## tetragonal PbCs2Cl5Br [I4mm]
DFT (r2SCAN) results
E_form: -1.59 eV/atom

## tetragonal PtNb2V [P42/mmc]
DFT (LDA) results
mean atomic volume: 15.8 Å³ per atom

## cubic C [Fd-3m]
DFT (PBEsol) results
calculated energy gap: 4.04 eV
observed: band gap = 5.4 eV (diamond, 300 K)

## hexagonal LiAgNaSb [P63mc]
PBEsol0 results
calculated energy gap: 1.03 eV

## rhombohedral TaSe2 [R-3m], -1.5% uniaxial strain along [11-20]
rVV10 results
lowest optical phonon frequency at Γ (imaginary shown as negative): 137.5 cm-1

## tetragonal Cd2Be2STe3 [P-4m2]
DFT (PBEsol) results
remark: without LO-TO splitting
ω_max(Γ): 464 cm-1

## orthorhombic AuCaAs [Amm2]
HISS results
mean atomic volume: 22.8 Å³ per atom

## trigonal Al2GaScN4 [P3m1], -0.5% uniaxial strain along [0001]
PET-OMat-S (machine-learned potential) results
κ_l,avg (300 K): 68.57 W/m-K
κ_L perpendicular to c at 300 K: 86.42 W/m-K
lattice thermal conductivity parallel to c (300 K): 32.87 W/m-K
directionally averaged lattice thermal conductivity at 300 K without isotope scattering: 70.06 W/m-K